ordered ZnSe0.5Te0.25S0.25 (Pm, monoclinic), 1 + 1 superlattice by optB88-vdW => computed bandgap 0.7 eV
InS, nanosheet, two layers, turned 180°, S over S by HSE06@PBE => computed bandgap 2.3 eV
CuAu-I ordered In0.5Ga0.5As (P-4m2, tetragonal) by HSE03 => computed bandgap 0.5 eV; vs expt.: In0.5Ga0.5As (alloy): band gap 0.8 eV (polycrystal, 100 K, direct, n = 5e16 to 2.5e18 cm-3, photoconductivity)
ordered MnSTe0.5Se0.5 (Pm, monoclinic), 1 + 1 superlattice by HSE06 => computed bandgap 0.0 eV